First-principles data

Task: estimate the r2SCAN+rVV10 result for Mg2PtGe [P63/mmc].
Answer: atomic volume 18 Å3/atom

Task: estimate the r2SCANh result for RbRu(CO₃)₂ [R3̄].
Answer: atomic volume 13 Å3/atom